Computed values

amorphous phase of InGaZnO₄ (270 K/ps quench), O atom (bonded to 1 Ga and 3 Zn; 2.67 Å from the defect) at interstitial H (charge +1; as a hydroxyl; nearest metals Zn at 2.5 Å, Zn at 2.5 Å, In at 2.7 Å, Ga at 3.0 Å and Ga at 3.0 Å) | LAK on r2SCAN geometries (remark: such values missed their lab check; a learned potential made the glass) | ¹⁷O quadrupole coupling C_Q (eQV_zz/h): -1.46 MHz
O sitting interstitially at the (211) twin boundary in WSi₂ (C11b structure), area per solute atom of 0.85 nm² | r²SCAN (remark: not checked against measurements) | Rice-Wang ΔW_sep per solute, no solute migration to a better surface site after cleavage (< 0 embrittling): -2.13 eV | segregation-induced change in ideal work of fracture per unit area, solute staying at its as-cleaved site: -0.40 J/m2 | free-surface segregation energy from an interstitial site in bulk WSi₂ (negative if bound), solute left where the cleavage finds it: -4.41 eV